Simulation summary

C5H12N2O (space group C2/c, #15) was studied in r2SCAN+rVV10, where its EFG Vzz (O) equals -13.7 ×10²¹ V/m², its EFG asymmetry parameter η at the O site equals 0.54, its O quadrupolar coupling magnitude equals 8.49 MHz, its frequency of the uppermost O NQR line equals 2.42 MHz, its EFG Vzz (N) equals -10.8 ×10²¹ V/m² and its EFG asymmetry parameter η at the N site equals 0.03.